Computed values

Q: What does OFR2 give for ScHfN₂ in P6₃/mmc, no. 194?
A: The formation energy per atom is -2.1 eV atom⁻¹.

Q: What does DFT-LDA give for In5Ga2P7 in R3m (remark: doubtful: it includes the strain energy of another functional's geometry)?
A: The formation energy per atom is -0.2 eV atom⁻¹.

Q: What does MACE-MPA-0 (machine-learned potential) give for Ba₂CuIrGe₆ in Amm2, no. 38?
A: The formation energy per atom is -0.4 eV atom⁻¹.

Task: estimate the PET-OMAD-S (machine-learned potential) result for ordered Ba₀.₅Sr₀.₅Ge₂Sb₂ in P2/m, no. 10 (remark: doubtful: it includes the strain energy of another functional's geometry).
Answer: formation energy per atom -0.3 eV atom⁻¹

Task: estimate the DFT-LDA result for Ti6PtGa in Pm-3 (remark: doubtful: it includes the strain energy of another functional's geometry).
Answer: formation energy per atom -0.5 eV atom⁻¹

Q: What does MS1 give for SrNiSi2 in R-3m?
A: The formation energy per atom is -0.4 eV atom⁻¹.

Task: estimate the rSCAN result for CaY₂Au₃ in P4/mmm, no. 123.
Answer: formation energy per atom -0.9 eV atom⁻¹

Q: What does GGA-PBEsol give for Ca3PbS4 in P4/mmm?
A: The formation energy per atom is -1.8 eV atom⁻¹.

Task: estimate the r2SCAN meta-GGA result for V₂NP in P6₃/mmc, no. 194.
Answer: formation energy per atom -1.0 eV atom⁻¹

Q: What does r2SCAN meta-GGA give for CsRbK₂BeAs₂ in R3m, no. 160?
A: The formation energy per atom is -0.5 eV atom⁻¹.

Task: estimate the WC result for KIn4I5 in I4/m (remark: doubtful: it includes the strain energy of another functional's geometry).
Answer: formation energy per atom -0.7 eV atom⁻¹

Task: estimate the revTPSS result for Rh₂CuAl in Fm3̄m, no. 225.
Answer: formation energy per atom -0.5 eV atom⁻¹

Q: What does PET-OMAD-S (machine-learned potential) give for TiRhGe in P6₃/mmc, no. 194?
A: The formation energy per atom is -0.8 eV atom⁻¹.

Q: What does PET-OMat-S (machine-learned potential) give for ordered LaTa₁.₅Nb₀.₅Ru₃ in I4mm, no. 107?
A: The formation energy per atom is -0.3 eV atom⁻¹.

Task: estimate the PET-OMat-S (machine-learned potential) result for Ru₂NiCu in R3̄m, no. 166.
Answer: formation energy per atom 0.2 eV atom⁻¹

Q: What does r2SCAN meta-GGA give for RuIrCuAl₃ in P2/m, no. 10?
A: The formation energy per atom is -0.5 eV atom⁻¹.

Task: estimate the HSE06 hybrid DFT result for AgCu₂InS₄ in I4̄2m, no. 121 (remark: doubtful: it includes the strain energy of another functional's geometry).
Answer: formation energy per atom -0.3 eV atom⁻¹

Q: What does HSE06 hybrid DFT give for Li₉NS₃ in Pm3̄m, no. 221?
A: The formation energy per atom is -1.1 eV atom⁻¹.

Task: estimate the HSE06 hybrid DFT result for V₂CGe MAX phase (remark: doubtful: it includes the strain energy of another functional's geometry).
Answer: formation energy per atom -0.6 eV atom⁻¹

Q: What does PET-OMat-S (machine-learned potential) give for LiMg₂Hf₃Ir₆ in Immm, no. 71?
A: The formation energy per atom is -0.8 eV atom⁻¹.

Q: What does r2SCAN+D3(BJ) give for AgGaSSe in R3m, no. 160?
A: The formation energy per atom is -0.1 eV atom⁻¹.

Q: What does r2SCAN meta-GGA give for K₂AsBr₅ in C2, no. 5?
A: The formation energy per atom is -1.3 eV atom⁻¹.

Task: estimate the GGA-PBEsol result for CsRbLiAlH₆ in P3m1, no. 156.
Answer: formation energy per atom -0.3 eV atom⁻¹

Q: What does HSE06 hybrid DFT give for BaAgCuSi in R3m, no. 160 (remark: doubtful: it includes the strain energy of another functional's geometry)?
A: The formation energy per atom is -0.2 eV atom⁻¹.